Simulation summary

| Crystal | Space group | System | Functional | Remark | Result |
|---|---|---|---|---|---|
| Pd4Au3In2 | C2/m | (001) surface, 8.3 Å film | r²SCAN+rVV10 | - | calculated bandgap 0.00 eV |
| Cu1 Pd1 Pt1 Sn1 | No. 119 | - | r2SCAN | - | D(E) averaged from about 0.4 eV below to about 0.4 eV above E_F 0.371 states/eV per atom |
| Ba9 In4 | No. 87 | (101) slab, 10.8 Å film | LDA | - | workfunction 0.68 eV |
| Ba2IrPtGe | P4/nmm | neutral Ir vacancy, 30-atom cell, from the pure elements | PET-OMAD-S (machine-learned potential) | - | defect formation enthalpy ΔH_f 1.15 eV |
| NbMo4 | I4/m | (100) surface, 10.6 Å film | r2SCAN | - | workfunction 4.17 eV |
| dreyerite (bismuth vanadate) | - | In_Bi center, 1 in 8 | DD-r²SCANH | - | calculated largest gap near E_F 4.349 eV; calculated E_gap (HOMO-LUMO) 4.349 eV |
| Cu3 Sc1 Y2 | No. 123 | - | r2SCAN | - | calculated bandgap 0.00 eV |
| Ge1 Ni5 | No. 67 | (110) slab, 8.1 Å film | HSEsol | - | calculated bandgap 0.00 eV |
| Y3Zn4Al7 | C2/m | Ga substituting for Zn (9-fold site), 1 in 12 | r²SCAN+SOC | doubtful: it includes the strain energy of another functional's geometry | substitutional energy -0.14 eV |
| Co1 Pt1 Zr4 | No. 97 | - | PET-OMat-S (machine-learned potential) | - | lowest zone-center optical phonon frequency (negative if imaginary) 78.26 cm-1 |
| Ga1 La1 Ni2 | No. 194 | - | PET-OMat-S (machine-learned potential) | - | G_VRH 30.44 GPa; Hill-averaged Young's modulus 81.17 GPa; single-crystal elastic constant C11 158.3 GPa; single-crystal elastic constant C12 72.74 GPa; single-crystal elastic constant C13 48.83 GPa; single-crystal elastic constant C33 100.7 GPa |
| As1 In3 N1 Sb1 | No. 8 | (010) slab, 4.1 Å film | r2SCAN | - | valence band maximum below the vacuum level 5.32 eV |
| HfZrPt2 | P4mm | - | PET-OMat-S (machine-learned potential) | - | single-crystal elastic constant C44 28.51 GPa; Poisson's ratio (Hill) 0.365; longitudinal sound speed in the polycrystalline material 3.680 km/s; transverse elastic wave velocity in the polycrystal 1.699 km/s; θ_D from the mean sound velocity 212.6 K |
| Cr2 W1 | No. 139 | (001) slab, 4.4 Å film | SCAN+rVV10 | - | D(E) averaged from about 0.2 eV below to about 0.2 eV above E_F 0.776 states/eV per atom; DOS spin polarization near E_F -37.05 %; largest single-site spin moment (m_max) 3.208 μB |
| Cu1 Pd3 | - | (0001) surface slab, about 9 Å thick, with Zn for the outermost Cu | PBEsol | - | calculated bandgap 0.00 eV |
| Nb3Co4Ge4 | Immm | - | PBEsol | - | enthalpy of formation -0.43 eV per atom |
| D019 Ni₃In | - | Si_Ni center, 1 in 18 | HISS | - | D(E) averaged from about 0.4 eV below to about 0.4 eV above E_F 0.245 states/eV per atom; DOS spin polarization near E_F -0.17 %; largest single-site spin moment (m_max) 0.903 μB |
| Ca1 Cl6 Mn1 | No. 5 | - | PBEsol+DMFT | - | largest paramagnetic-state d-shell local moment at long times 3.229 μB; max. instantaneous d moment 3.441 μB |
| In1 N4 Sc2 Y1 | No. 65 | neutral Oᵢ center, 32-atom cell, from the pure elements | LDA | doubtful: it includes the strain energy of another functional's geometry | defect formation enthalpy ΔH_f -0.98 eV |
| Al4 Cr1 | - | (101) surface slab, about 12 Å thick ({215} on the underlying tetragonal axes), with Ga for the outermost Al | HSEsol | - | total magnetic moment per atom 0.56 μB/atom |
| Co2BiO6 | P-31m | (11-20) surface, 9.7 Å film | LDA | - | total magnetic moment per atom 0.25 μB/atom |
| Se10 Sn4 Ta1 | No. 164 | Sb_Sn center (site 2 of 2), 1 in 12 | r²SCAN+SOC | - | D(E) averaged from about 0.4 eV below to about 0.4 eV above E_F 0.216 states/eV per atom |
| Zr8Si | I4/mmm | - | r2SCAN | - | cell volume per atom 21.7 Å3/atom |
| Ca2Al2O5 | Ima2 | Sr substituting for Ca, 1 in 8 | HSE06 | doubtful: it includes the strain energy of another functional's geometry | substitutional energy 0.54 eV |
| Br2 I2 Zr1 | No. 2 | neutral V_Br center, 30-atom cell, from the pure elements | r²SCAN+rVV10 | doubtful: it includes the strain energy of another functional's geometry | defect formation enthalpy ΔH_f 2.92 eV |
| La2Sb | P4/nmm | (101) surface, 4.1 Å film | PBEsol | - | workfunction 2.76 eV |
| CaCu4P2 | P42/mnm | - | SOGGA | - | calculated bandgap 0.00 eV |
| C1 Si2 Sn1 | No. 42 | - | vdW-DF2 | doubtful: so small a gap may close between the k-points | calculated bandgap 0.02 eV |
| In1 Pd3 Sn1 | No. 12 | (100) slab, 4.9 Å film | HSE06 | doubtful | D(E) averaged from about 0.2 eV below to about 0.2 eV above E_F 0.507 states/eV per atom |
| Ni4 Pd1 Sc1 | No. 216 | neutral Ni_Pd center, 24-atom cell, from the pure elements | PBEsol | - | defect formation enthalpy ΔH_f 0.83 eV |
| Cs4 O5 Sb2 | No. 8 | neutral V_O center (3-fold site), 44-atom cell, from the pure elements | PBEsol | - | defect formation enthalpy ΔH_f 3.27 eV |
| MoCoSi | F-43m | Al substituting for Co, 1 in 8 | PBEsol | doubtful | total spin moment m_s of the cell 0.000 μB |